- C17H15N2O2 (space group Cc): r2SCAN+rVV10 magnetic moment per atom 0.03 μB per atom